First-principles data

With DFT (LDA), we obtain for HfTi5N6 (P2/m) (-1.2% biaxial strain in the (001) plane) a density of states within about 0.4 eV of the Fermi level of 0.384 states/eV per atom.
Calculations on Zr₅Bi₃P (P6₃/mcm) with DFT-PBE yield a density of states within about 0.4 eV of the Fermi level of 0.609 states/eV per atom.
With WC, we obtain for CrTiNbN₃ (P3̄m1) a density of states within about 0.4 eV of the Fermi level of 0.459 states/eV per atom, a spin polarisation near the Fermi level of 0.31 % and a largest spin moment on one atom of 2.029 μB.
Calculations on Nb₂MoVO₈ (Pm) (+2% [100] uniaxial strain, lateral dimensions fixed) with BLYP yield a density of states within about 0.4 eV of the Fermi level of 0.518 states/eV per atom, a spin polarisation near the Fermi level of 18.98 % and a largest spin moment on one atom of 1.170 μB.
With DFT-r2SCAN, we obtain for Ru₃IrO₈ (Cmmm) ((010)-plane biaxial strain: +1%) a density of states within about 0.4 eV of the Fermi level of 0.495 states/eV per atom, an energy relative to the unstrained cell of 4.190 meV/atom and a mean in-plane stress, positive in tension of 6.678 GPa.
Calculations on YSc₇N₈ (Cmmm) with DFT-PBEsol yield a density of states within about 0.4 eV of the Fermi level of 0.041 states/eV per atom.
Calculations on Li₂FeO₃ (C2/m) (+2% equibiaxial strain in (001), other strain components zero) with DFT-PBEsol yield a density of states within about 0.4 eV of the Fermi level of 0.416 states/eV per atom, a largest spin moment on one atom of 1.688 μB, an energy relative to the unstrained cell of 5.859 meV/atom and a mean in-plane stress, positive in tension of 6.231 GPa.
Calculations on In₃Au₂AlSb₆ (C222) with DFT-r2SCAN yield a density of states within about 0.4 eV of the Fermi level of 0.454 states/eV per atom.